Calculated properties

Ti2V3C4 (space group C2/m), dilute Te dopant | r2SCAN | ΔH_sol(Te on C site): 5.99 eV | solution energy of Te on the C site at saturation: 6.83 eV | misfit volume of substitutional tellurium on the carbon sublattice: 21.3 Å3